Computed values

orthorhombic LiCaBi (space group Pnma, #62); r2SCAN meta-GGA; net spin moment: 0.00 Bohr magnetons per atom